Simulation summary

ZrSnGe4Si2O16 (space group Cm), -2.4% strain applied along the [001] axis by PBEsol => directionally averaged hole effective mass (harmonic mean) 1.481 m_e, elastic strain energy 5.349 meV atom⁻¹, applied uniaxial stress (σ > 0 for tension) -6.956 GPa
Si2CO6 (space group C222) by revPBE (remark: doubtful) => directionally averaged hole effective mass (harmonic mean) 2.362 m_e
WMoSe2Te2 (space group P-6m2), +0.75% strain applied along the [1-100] axis by LAK => directionally averaged hole effective mass (harmonic mean) 0.990 m_e
In2GaAl3N6 (space group Cm) by PBE+D4 (remark: doubtful) => directionally averaged hole effective mass (harmonic mean) 1.152 m_e
calcite-type gallium orthoborate (space group R-3c) by LDA (remark: doubtful) => directionally averaged hole effective mass (harmonic mean) 1.409 m_e
Ga5AlN6 (space group P31m), -1% strain applied along the [11-20] axis by LDA => directionally averaged hole effective mass (harmonic mean) 0.477 m_e
ordered K0.8Na0.2Cl (space group C2/m), (001)-plane biaxial strain: +2%, cell clamped out of plane by PBE => directionally averaged hole effective mass (harmonic mean) 1.986 m_e, elastic strain energy 1.440 meV atom⁻¹, average in-plane normal stress (+ tensile, − compressive) 0.773 GPa
Ba3SnTi2O9 (space group P4/mmm) by optB88-vdW => directionally averaged hole effective mass (harmonic mean) 1.206 m_e
Ca2AuN (space group Fm-3m), at a pressure of 7.5 GPa by LAK => directionally averaged hole effective mass (harmonic mean) 0.273 m_e
ScCu3In2O6 (space group C2/m), (001) in-plane biaxial strain of -0.8% by PBEsol (remark: doubtful) => directionally averaged hole effective mass (harmonic mean) 2.797 m_e
InSc2AlN4 (space group I-4m2) by PBE => directionally averaged hole effective mass (harmonic mean) 0.710 m_e
ordered Ge0.25Si0.75O2 (space group C2/m), (100) in-plane biaxial strain of +1% by revPBE+D3(BJ) => directionally averaged hole effective mass (harmonic mean) 1.260 m_e
LiAlO2 (space group P41212), -0.8% biaxial strain in the (001) plane by PBE => directionally averaged hole effective mass (harmonic mean) 2.442 m_e, elastic strain energy 0.543 meV atom⁻¹, average in-plane normal stress (+ tensile, − compressive) -1.006 GPa
In2GaP3 (space group Imm2), +0.75% strain applied along the [100] axis by PBE+D3 => directionally averaged hole effective mass (harmonic mean) 0.136 m_e, elastic strain energy 0.393 meV atom⁻¹, applied uniaxial stress (σ > 0 for tension) 0.697 GPa
NaLiI6O16 (space group P-4) by LDA (remark: doubtful) => directionally averaged hole effective mass (harmonic mean) 3.585 m_e
germanium(IV) oxide (GeO2) (space group C2/c) by PBE (remark: doubtful) => directionally averaged hole effective mass (harmonic mean) 6.668 m_e
Al2AsSb (space group R3m) by r2SCAN => directionally averaged hole effective mass (harmonic mean) 0.256 m_e
ScInGaN3 (space group P3m1) by PBE (remark: doubtful) => directionally averaged hole effective mass (harmonic mean) 0.693 m_e
PbCdS2 (space group P3m1), at a pressure of 2 GPa by GLLB-SC (remark: doubtful) => directionally averaged hole effective mass (harmonic mean) 0.723 m_e
MgCdZnO3 (space group P3m1) by LDA (VWN) (remark: doubtful) => directionally averaged hole effective mass (harmonic mean) 1.072 m_e
Cs2PdBr3Cl (space group Amm2) by LDA => directionally averaged hole effective mass (harmonic mean) 3.160 m_e
baria (BaO) (space group P4/nmm) by r2SCAN+rVV10 (remark: doubtful) => directionally averaged hole effective mass (harmonic mean) 1.637 m_e
YAl3O6 (space group R3) by PBE (remark: doubtful) => directionally averaged hole effective mass (harmonic mean) 1.070 m_e
In2GaAlO6 (space group P-6m2), at a pressure of 2 GPa by r2SCAN => directionally averaged hole effective mass (harmonic mean) 1.903 m_e